DFT results

At the PBE level, V₃OS (space group Cmcm) shows a magnetic moment of 0.00 μB per atom. According to r²SCAN, ZrNb₂NiB₄ (space group Pmmm) has a density of 7.22 g/cm³, a cohesive energy of 6.77 eV/atom and a states at Fermi level of 0.394 per eV per atom. According to DD-r2SCANH with spin-orbit coupling, Cs2SnI2Br4 (space group I4/mmm) has an excess of the least direct gap over the band gap by DD-r2SCANH of 0.00 eV. According to r²SCAN, Ti₄NbS₅ (space group P6̄m2) has a formation energy of -1.54 eV per atom.